Q: What does harmonic transition-state theory on rev-vdW-DF2 give for the surface reaction CHCHCCO_ads → CHCHC_ads + CO_ads over Rh(100) (remark: this method missed its lab check on barriers)?
A: The lg(k_fwd/s⁻¹) at 200 °C is 7.6, the lg(k_fwd/s⁻¹) at 300 °C is 8.6, the lg(k_fwd/s⁻¹) at 400 °C is 9.3 and the log10 of the reverse reaction rate per site in s⁻¹ at unit coverages and 300 °C is 3.1.

Task: estimate the harmonic transition-state theory on rev-vdW-DF2 result for the reaction of adsorbed BH3 with adsorbed F to give adsorbed BH2 and adsorbed HF on Ru(0001) pre-covered with 11.8 F atoms per nm² (1.02 nm² cell) (remark: this method missed its lab check on clean surfaces' barriers; only an estimate, as no saddle converged).
Answer: log10 of the forward rate constant in s⁻¹ at 200 °C, per site at unit coverages -2.2, log10 of the forward rate constant in s⁻¹ at 300 °C, per site at unit coverages 0.5 and log10 of the forward rate constant in s⁻¹ at 400 °C, per site at unit coverages 2.5

Task: estimate the harmonic transition-state theory on optB88-vdW//rev-vdW-DF2 result for the decomposition of surface-bound BH3 to surface-bound BH2 and H on Mo(110) with 6.2 coadsorbed I atoms per nm² (1.12 nm² cell) (remark: the same calculation in rev-vdW-DF2 missed its lab check on clean surfaces' barriers).
Answer: lg(k_fwd/s⁻¹) at 200 °C 11.5, lg(k_fwd/s⁻¹) at 300 °C 11.8, lg(k_fwd/s⁻¹) at 400 °C 12.0 and log10 of the reverse reaction rate per site in s⁻¹ at unit coverages and 300 °C 8.4

Q: What does harmonic transition-state theory on RPBE//rev-vdW-DF2 give for MeCp–SiH3 bond breaking, cyclo[C(CH3)(SiH3)CHCHCHCH]* → (MeCp)* + SiH3*, on Si-terminated HfSi (210) (lattice parameters b < c < a)?
A: The lg(k_fwd/s⁻¹) at 200 °C is 9.8, the lg(k_fwd/s⁻¹) at 300 °C is 10.5, the lg(k_fwd/s⁻¹) at 400 °C is 10.9, the log10 of the reverse reaction rate per site in s⁻¹ at unit coverages and 300 °C is 3.8 and the log10 of the probability of reaction per surface impingement from the gas at 300 °C is -3.4.

Q: What does harmonic transition-state theory on optB88-vdW//rev-vdW-DF2 give for Si3H8* dissociation to SiH3SiHSiH3* and H* on the Co/Si-terminated CoSi(100) surface at a preadsorbed PF3 coverage of 4.3 nm⁻² (1.17 nm² cell) (remark: the same calculation in rev-vdW-DF2 missed its lab check on clean surfaces' barriers; further bonds break past the saddle)?
A: The lg(k_fwd/s⁻¹) at 200 °C is -3.1, the lg(k_fwd/s⁻¹) at 300 °C is -0.5, the lg(k_fwd/s⁻¹) at 400 °C is 1.3 and the log10 of the reactive sticking probability at 300 °C, assuming no blocking by the layer is -7.7.

Q: What does harmonic transition-state theory on r²SCAN+rVV10//rev-vdW-DF2 give for the reaction H2O2* → OOH* + H* on Ir(111) precovered with 2.9 CH2CHCH2 per nm² (1.03 nm² cell) (remark: the same calculation in rev-vdW-DF2 missed its lab check on clean surfaces' barriers)?
A: The lg(k_fwd/s⁻¹) at 200 °C is 8.5, the lg(k_fwd/s⁻¹) at 300 °C is 9.1 and the lg(k_fwd/s⁻¹) at 400 °C is 9.5.

Q: What does harmonic transition-state theory on RPBE//rev-vdW-DF2 give for cyclo[CH(SiH3)CHCHCHCH]* → (Cp)* + SiH3* on the Ni/Si-terminated NiSi(010) surface (axes b < a < c)?
A: The lg(k_fwd/s⁻¹) at 200 °C is 0.9, the lg(k_fwd/s⁻¹) at 300 °C is 3.2, the lg(k_fwd/s⁻¹) at 400 °C is 4.8 and the log10 of the probability of reaction per surface impingement from the gas at 300 °C is -8.0.

Task: estimate the harmonic transition-state theory on optB88-vdW//rev-vdW-DF2 result for the surface step MoBr4* + H* → MoBr3* + HBr* on the Si-terminated Mo3Si(110) surface carrying 14.8 preadsorbed H per nm² (1.35 nm² cell) (remark: the same calculation in rev-vdW-DF2 missed its lab check on clean surfaces' barriers; the layer rearranges into a higher form than its reference, and a lower one may exist; an adsorbed state may be short-lived; the barrier may be too high, as the path starts above the reactants' lowest state; may be too fast, as any rise to the separated fragments isn't counted).
Answer: log10 of the forward rate constant in s⁻¹ at 200 °C, per site at unit coverages -8.7, log10 of the forward rate constant in s⁻¹ at 300 °C, per site at unit coverages -4.8 and log10 of the forward rate constant in s⁻¹ at 400 °C, per site at unit coverages -2.1

Q: What does harmonic transition-state theory on r²SCAN+rVV10//rev-vdW-DF2 give for the elementary step Al(CH2CHCH2)I2* + * → Al(CH2CHCH2)I* + I* on NiAl(100) with Al termination (remark: the same calculation in rev-vdW-DF2 missed its lab check on barriers)?
A: The lg(k_fwd/s⁻¹) at 200 °C is 11.6, the lg(k_fwd/s⁻¹) at 300 °C is 11.8, the lg(k_fwd/s⁻¹) at 400 °C is 11.9, the log10 of the reverse reaction rate per site in s⁻¹ at unit coverages and 300 °C is 10.6 and the log10 of the probability of reaction per surface impingement from the gas at 300 °C is 0.0.

Task: estimate the harmonic transition-state theory on r²SCAN+rVV10//rev-vdW-DF2 result for the reaction CH2NH2* → CHNH2* + H* on Al/Ru-terminated RuAl(110) (remark: the same calculation in rev-vdW-DF2 missed its lab check on barriers; the slab's lower magnetic state isn't used).
Answer: lg(k_fwd/s⁻¹) at 200 °C 11.7, lg(k_fwd/s⁻¹) at 300 °C 11.9, lg(k_fwd/s⁻¹) at 400 °C 12.0 and log10 of the reverse reaction rate per site in s⁻¹ at unit coverages and 300 °C 7.1

Task: estimate the harmonic transition-state theory on RPBE//rev-vdW-DF2 result for the reaction Al(CH3)2Cl* + NiCl2* → Al(CH3)2Cl2* + NiCl* on the Al-terminated Ni2Al3(10-11) surface (remark: a lower path, on which other bonds change too, may exist).
Answer: log10 of the forward rate constant in s⁻¹ at 200 °C, per site at unit coverages 1.6, log10 of the forward rate constant in s⁻¹ at 300 °C, per site at unit coverages 3.6, log10 of the forward rate constant in s⁻¹ at 400 °C, per site at unit coverages 5.0 and log10 of the reverse reaction rate per site in s⁻¹ at unit coverages and 300 °C 2.6

Task: estimate the harmonic transition-state theory on r²SCAN+rVV10//rev-vdW-DF2 result for *Al(C2H5)3Cl + *Cu → *Al(C2H5)2Cl + *Cu(C2H5) on CuAl(001) (η2, Al/Cu-terminated, cell axes b < c < a) (remark: the same calculation in rev-vdW-DF2 missed its lab check on barriers; the saddle is only one stage's, and another may be higher; DFT didn't follow the whole path).
Answer: log10 of the forward rate constant in s⁻¹ at 200 °C, per site at unit coverages 7.0, log10 of the forward rate constant in s⁻¹ at 300 °C, per site at unit coverages 8.1, log10 of the forward rate constant in s⁻¹ at 400 °C, per site at unit coverages 8.8 and log10 of the reverse reaction rate per site in s⁻¹ at unit coverages and 300 °C -1.2